Simulation summary

Formula & Symmetry & System & Functional & Remark & Result \\
\hline
In$_{2}$La$_{5}$Th & P4/mmm & - & isotropic Eliashberg theory in PBEsol & - & superconducting transition temperature from isotropic Eliashberg theory 8.5 K \\
CN$_{2}$Pb$_{2}$S & P2$_{1}$/m & - & r2SCAN meta-GGA & - & total magnetic moment per atom 0.00 μ_B/atom \\
BiFeO$_{4}$ & Cmmm & - & r2SCAN meta-GGA & - & maximum local magnetic moment 3.86 Bohr magnetons; J$_{s}$ 0.00 T; magnetic energy difference ΔE = E$_{other}$ − E$_{FM}$ (lowest-energy other order) -101 meV per magnetic atom \\
B$_{2}$Rh$_{3}$Th & P6/mmm & - & r2SCAN+rVV10 & - & largest principal plasma frequency 7.72 eV; ω$_{p}$,max/ω$_{p}$,mid 2.4 \\
LuSc5Rh4 & P4/mmm & - & DFT (PBEsol) & - & heat of formation -0.77 eV/atom \\
BiInNa$_{4}$O$_{6}$ & C2 & - & HSE06 hybrid DFT & - & volume 12.7 Å³ per atom \\
Na$_{2}$O$_{6}$SbTa & P2$_{1}$/m & - & r2SCAN meta-GGA & without LO-TO splitting & highest Γ-point phonon frequency 920 cm⁻¹ \\
Ca$_{2}$NNa & P6$_{3}$/mmc & - & DFT-LDA & - & total magnetic moment per atom 0.00 μ_B/atom \\
CeThN2Te & I4mm & temperature: 300 & Boltzmann equation in r2SCAN & - & direction-averaged lattice contribution to the thermal conductivity at room temperature from Boltzmann transport theory at the r2SCAN level 8.65 W m-1 K-1 \\
gamma-H$_{2}$V & - & - & DFT (PBEsol) & - & frequency shift per unit pressure of the highest Gamma-point phonon 7.61 cm⁻¹ per GPa; Grüneisen parameter γ of the highest Γ-point mode 1.05; Raman pressure coefficient ∂ω/∂p (highest-frequency Raman line) 7.61 cm⁻¹ per GPa; lowest Grüneisen coefficient of Brillouin-zone-centre vibrations with frequencies exceeding 50 cm⁻¹ 1.05; bulk modulus K under hydrostatic loading 190 GPa; highest zone-centre vibrational wavenumber excluding the longitudinal-optical (LO) shift 1384 cm⁻¹ \\
O$_{5}$Po$_{2}$Rb$_{2}$ & Pba2 & - & HSE06 hybrid DFT & - & theoretical smallest direct band-gap energy E$_{g}$,dir 2.29 eV \\
AgF$_{4}$O$_{2}$Tc & P$\bar{4}$2$_{1}$m & - & r2SCAN meta-GGA & - & density ρ 4.31 g/cm3; E$_{hull}$ (compound itself excluded from the hull) -22 meV/atom; E$_{coh}$ per atom 4.03 eV/atom \\
KNi$_{2}$S$_{3}$ & P$\bar{3}$m1 & - & r2SCAN meta-GGA & - & heat of formation -0.74 eV/atom \\
Cd$_{2}$Li$_{2}$Zn & P4/m & - & r2SCAN, from the optical spectrum & - & intraband plasma frequency 6.72 eV \\
AuCs$_{3}$I$_{5}$Li & Cm & - & r2SCAN+rVV10 & - & total magnetic moment per atom 0.00 μ_B/atom \\
GeInNaTe$_{4}$ & I$\bar{4}$ & - & r2SCAN+rVV10 & - & total magnetic moment per atom 0.00 μ_B/atom \\
BaClGaS$_{4}$Sr$_{2}$ & I4/mcm & - & r2SCAN+rVV10 & - & highest zone-centre vibrational wavenumber excluding the longitudinal-optical (LO) shift 384 cm⁻¹; wavenumber of the most intense Raman band in the 120–400 cm⁻¹ region 378 cm⁻¹; dS/dΩ of the strongest Raman line within 120–400 cm⁻¹ 178.8 10⁻⁹ per cm and steradian; differential Raman cross-section per unit volume summed over all non-LO lines between 120 and 400 cm⁻¹ 413.4 10⁻⁹ per cm and steradian; peak area of the strongest Raman mode in the 120–400 cm⁻¹ region normalized to the area of the entire spectrum 39 % \\
ScAu2Be2 & I4/mmm & - & r2SCAN meta-GGA & - & total magnetic moment per atom 0.00 μ_B/atom \\
Sr7Tl6I2 & I4/mmm & wavelength: 633, thickness: 10 & r2SCAN+rVV10, for the best-conducting or the mean polarisation & - & energy of the lowest-lying plasmon mode for the most conducting or the mean polarization 10.57 eV \\
NaZnP & F-43m & - & r2SCAN+rVV10 & - & volume 18.4 Å³ per atom \\
Cl$_{7}$NbSn & Cm & - & r2SCAN+rVV10 with independent particles and HSE06's gap, at 589 nm & - & optical birefringence at λ = 589 nm (provided ħω is below the direct bandgap) 3.353; refractive index at 589 nm (for photon energies below the direct gap) 3.71 \\
Th4PdZn & I422 & - & DFT (PBEsol) & - & phonon-limited TCR at room temperature 0.34 % per K \\
Zr5Sn3B & P63/mcm & - & DFT (PBEsol) & - & average linear CTE at room temperature from full quasi-harmonic PBEsol calculations 8.1 ppm/K; PBEsol thermal expansion mode cancellation ratio −α$_{neg}$/α$_{pos}$ at room temperature 0.0 % \\
P$_{4}$PdSi$_{5}$ & I$\bar{4}$ & - & derived from perturbation theory for the dielectric response (r2SCAN) & - & largest principal refractive index 4.01; ⟨Z*⟩(Pd) -2.52 e \\